Computed values

Within r²SCAN + SOC, monoclinic Sb₄Se₃S₃ [P2₁/m] (remark: The undoped crystal's own electrons and holes change the coefficient by 10 μV/K or more up to 10¹⁸ per cm³ at 900 K, and the second set's often at heavier doping and lower temperature too. Those values hang on the gap, and on giving electrons and holes the same relaxation time. r2SCAN usually makes a gap too narrow. HSE06 gives these bands a gap of 1.47 eV) is found to have a Seebeck coefficient at zero doping and 600 K with 1/τ(E) ∝ DOS(E) of -877 uV/K and a Seebeck coefficient at zero doping and 900 K with 1/τ(E) ∝ DOS(E) of -622 uV/K.
monoclinic Ag₂HgGeTeS₃ [Cm] was studied in HSE06 + SOC, where its Seebeck coefficient at zero doping and 600 K with 1/τ(E) ∝ DOS(E) equals -654 uV/K and its Seebeck coefficient at zero doping and 900 K with 1/τ(E) ∝ DOS(E) equals -427 uV/K.
Within r²SCAN + SOC, IrSF [P3m1] (remark: The undoped crystal's own electrons and holes change the coefficient by 10 μV/K or more up to 10¹⁸ per cm³ at 900 K, and the second set's often at heavier doping and lower temperature too. Those values hang on the gap, and on giving electrons and holes the same relaxation time. r2SCAN usually makes a gap too narrow. HSE06 gives these bands a gap of 1.90 eV) is found to have a Seebeck coefficient at zero doping and 600 K with 1/τ(E) ∝ DOS(E) of 807 uV/K and a Seebeck coefficient at zero doping and 900 K with 1/τ(E) ∝ DOS(E) of 503 uV/K.
Within r²SCAN + SOC, tetragonal Ag₂CuPS₄ [I4̄] is found to have a Seebeck coefficient at zero doping and 900 K with 1/τ(E) ∝ DOS(E) of -783 uV/K.
NaLi3Si6 [Pnma] was studied in r²SCAN + SOC (remark: The undoped crystal's own electrons and holes change the coefficient by 10 μV/K or more up to 10¹⁸ per cm³ at 300 K, up to 10¹⁹ at 600 K and up to 10²⁰ at 900 K, and the second set's often at heavier doping and lower temperature too. Those values hang on the gap, and on giving electrons and holes the same relaxation time. r2SCAN usually makes a gap too narrow. HSE06 gives these bands a gap of 0.47 eV), where its Seebeck coefficient at zero doping and 300 K with 1/τ(E) ∝ DOS(E) equals 386 uV/K, its Seebeck coefficient at zero doping and 600 K with 1/τ(E) ∝ DOS(E) equals 217 uV/K and its Seebeck coefficient at zero doping and 900 K with 1/τ(E) ∝ DOS(E) equals 158 uV/K.
tetragonal AgIn₃P₂Se₂ [P4̄m2] was studied in HSE06 + SOC, where its Seebeck coefficient at zero doping and 600 K with 1/τ(E) ∝ DOS(E) equals -756 uV/K and its Seebeck coefficient at zero doping and 900 K with 1/τ(E) ∝ DOS(E) equals -488 uV/K.
Bi2O2S [P-3m1] was studied in HSE06 + SOC, where its Seebeck coefficient at zero doping and 900 K with 1/τ(E) ∝ DOS(E) equals -821 uV/K.
Within HSE06 + SOC, rhombohedral Cd₄ZnTe₅ [R3m] is found to have a Seebeck coefficient at zero doping and 900 K with 1/τ(E) ∝ DOS(E) of -721 uV/K.
orthorhombic PdSe₂ was studied in r²SCAN + SOC (remark: The undoped crystal's own electrons and holes change the coefficient by 10 μV/K or more up to 10²⁰ per cm³ at 300 K, up to 10²⁰ at 600 K and up to 10²⁰ at 900 K, and the second set's often at heavier doping and lower temperature too. Those values, of which some even have their sign reversed, hang on the overlap, and on giving electrons and holes the same relaxation time. r2SCAN can close a real gap. HSE06 gives these bands a gap of 0.57 eV), where its Seebeck coefficient at zero doping and 300 K with 1/τ(E) ∝ DOS(E) equals -31 uV/K, its Seebeck coefficient at zero doping and 600 K with 1/τ(E) ∝ DOS(E) equals -2 uV/K and its Seebeck coefficient at zero doping and 900 K with 1/τ(E) ∝ DOS(E) equals 27 uV/K.
Within r²SCAN + SOC, rhombohedral Ca₃Ni₇B₂ [R3̄m] (remark: The undoped crystal's own electrons and holes change the coefficient by 10 μV/K or more up to 10²¹ per cm³ at 300 K, up to 10²¹ at 600 K and up to 10²¹ at 900 K, and the second set's often at heavier doping and lower temperature too. Those values, of which some even have their sign reversed, hang on the overlap, and on giving electrons and holes the same relaxation time. r2SCAN can close a real gap. HSE06 gives these bands no gap) is found to have a Seebeck coefficient at zero doping and 300 K with 1/τ(E) ∝ DOS(E) of 0 uV/K, a Seebeck coefficient at zero doping and 600 K with 1/τ(E) ∝ DOS(E) of -9 uV/K and a Seebeck coefficient at zero doping and 900 K with 1/τ(E) ∝ DOS(E) of -14 uV/K.
orthorhombic HgZn₃Se₄ [Pmn2₁] was studied in HSE06 + SOC, where its Seebeck coefficient at zero doping and 900 K with 1/τ(E) ∝ DOS(E) equals -895 uV/K.
cubic MgTiRhAl [F4̄3m] was studied in r²SCAN + SOC (remark: The undoped crystal's own electrons and holes change the coefficient by 10 μV/K or more up to 10¹⁸ per cm³ at 600 K and up to 10¹⁹ at 900 K, and the second set's often at heavier doping and lower temperature too. Those values hang on the gap, and on giving electrons and holes the same relaxation time. HSE06 gives these bands a gap of 1.11 eV), where its Seebeck coefficient at zero doping and 600 K with 1/τ(E) ∝ DOS(E) equals -458 uV/K and its Seebeck coefficient at zero doping and 900 K with 1/τ(E) ∝ DOS(E) equals -272 uV/K.